According to r2SCAN+rVV10, the (11-20) face of V₆WO₁₂ (No. 148) (film 8.9 angstroms in thickness) (remark: doubtful: it includes the strain energy of another functional's geometry) has a surface energy σ of 1.24 J m⁻².